Simulation summary

crystal & space group & case & method & remark & average DOS within approximately ±0.2 eV of the Fermi level [states/eV per atom] \\
\hline
YbPdAs & P-62m & at 2 GPa & r2SCAN & doubtful: the pseudopotential, basis or grid may have caused an error & 0.478 \\
rhombohedral AlB$_{4}$NP$_{4}$ & R3m, no. 160 & - & GFN1-xTB (tight binding) & - & 0.098 \\